Computed values

At the revPBE+D3(BJ) level, a freestanding sheet of 2H-tin disulfide (5 layers) shows an electron affinity of 5.09 eV. In the lab, SnS2 (P-3m1) shows an electron affinity of 4.16 eV (single crystal, 300 K, slight surface contamination, possible band bending, XPS and IPES). At the r²SCAN level, the SnMgSTe (11$\bar{2}$0) surface (No. 160) (14.2 Å film) shows an electron affinity of 3.45 eV. At the r2SCAN+rVV10 level, a freestanding sheet of tungsten molybdenum oxide (WMoO$_4$) (No. 8) (1 layer) shows an electron affinity of 5.64 eV. According to HSE06@PBE, the (10-11) surface of Y2TeO6 (R-3) (14.7 Å film) has an electron affinity of 2.60 eV. At the r2SCAN+rVV10 level, the (111) surface of vacancy-ordered double perovskite K2PtBr6 (Fm-3m) (18.3 Å film) shows an electron affinity of 5.11 eV. At the r²SCAN level, the (100) surface of Sn3Se2Te (Immm) (4.4 Å film) shows an electron affinity of 3.65 eV. At the PBE+D3(BJ) level, a freestanding sheet of ZrHfS$_2$Se$_2$ (No. 8) (1 layer) shows an electron affinity of 5.11 eV. At the HSE06@PBE level, a sheet of InS (P63/mmc) (3 layers) shows an electron affinity of 4.59 eV. At the PBE level, the (100) face of cesium rubidium oxide (CsRbO$_2$) (No. 44) (8.4 Å film) shows an electron affinity of 0.99 eV. At the r²SCAN level, the (010) face of sodium indium cobalt oxide (Na$_3$In$_2$CoO$_6$) (No. 12) (4.7 Å film) shows an electron affinity of 3.02 eV. According to r2SCAN+D3(BJ), a freestanding sheet of Ga$_2$SeS (No. 156) (2 layers) (remark: doubtful) has an electron affinity of 3.95 eV. At the optB88-vdW level, a neutral Te vacancy (next to 3 Sb) in a sheet of SbInSeTe2 (35-atom cell) (remark: doubtful) shows an electron affinity of 4.44 eV. At the PBEsol level, the β-mercury sulfide (110) surface (No. 216) (10.4 Å film) shows an electron affinity of 5.01 eV. At the rev-vdW-DF2 level, a sheet of ZrI2 (Pmn21) (2 layers) (remark: doubtful: the result may have an error that comes from the set-up or the analysis) shows an electron affinity of 3.91 eV. At the HSEsol level, the (0001) surface of hexagonal Na3Bi (P63/mmc) (4.8 Å film) shows an electron affinity of 2.44 eV. According to PBE+D3(BJ), a freestanding sheet of rhombohedral molybdenum disulfide (1 layer) has an electron affinity of 4.10 eV. In experiments on MoS2 (P63/mmc), the electron affinity is 4 eV. At the vdW-DF-C09 level, the w-aluminum nitride (11$\bar{2}$0) surface (4.7 Å film) shows an electron affinity of 3.50 eV. Measurements on AlN (P63mc) find an electron affinity of 1.9 eV. At the PBE level, a (11$\bar{2}$0)-cut slab of cadmium germanium nitride (about 8 Å thick (on the ordered crystal's own axes), with Hg for the outermost Cd) shows an electron affinity of 5.03 eV. According to HSE06@PBE, a freestanding sheet of antimony oxysulfide (No. 12) (1 layer) has an electron affinity of 3.11 eV. According to PBEsol, the rock-salt cesium iodide (001) surface (11.4 Å film) has an electron affinity of 1.53 eV. When CsI (Pm-3m) is measured, the electron affinity is 0.1 eV. At the PBEsol level, the (110) face of rubidium indium sulfide (RbInS$_2$) (No. 122) (10.4 Å film) shows an electron affinity of 3.08 eV. At the rSCAN level, the scheelite-type silver perrhenate (001) surface (11.6 Å film) shows an electron affinity of 5.22 eV. According to HSE06@PBE, the (10-10) surface of wurtzite ZnSe (P63mc) (10.4 Å film) has an electron affinity of 3.62 eV. In the lab, ZnSe (cubic, F-43m) shows an electron affinity of 4.09 eV. At the r2SCAN+rVV10 level, the (110) surface of MgO (Fm-3m) (13.4 Å film) shows an electron affinity of 2.25 eV. In experiments on MgO (Fm-3m), the electron affinity is 1.2 eV.